DFT results

[r2SCAN meta-GGA] rhombohedral IKO3: formation energy = -1.0 eV/atom [observed: IKO3 (P1): formation enthalpy -508.2 kJ/mol (298 K)]
[r2SCAN+rVV10, corrected for spin-orbit coupling] rhombohedral AgO3Ta (R3c): formation energy = -2.3 eV/atom
[HSEsol] AlBeHO5Si (P21/c): formation energy = -2.8 eV/atom [observed: formation enthalpy -2533 kJ/mol, or -2.9169 eV/atom (euclase, 298 K)]
[RPBE] PrNi5 (P6/mmm): formation energy = -0.3 eV/atom [observed: formation enthalpy -161 kJ/mol (298 K, aluminium solution calorimetry)]
[GGA-PBEsol] defect chalcopyrite ZnGa2S4 (I-4): formation energy = -0.8 eV/atom
[GGA-PBE] Ti2InC (P63/mmc): formation energy = -0.7 eV/atom
[vdW-DF3-opt2] calcite-type BFeO3: formation energy = -1.9 eV/atom
[optB88-vdW] cubic O3Sc2 (Ia-3): formation energy = -3.9 eV/atom [observed: formation enthalpy -455.4 kcal/mol, or -3.95 eV/atom (298 K)]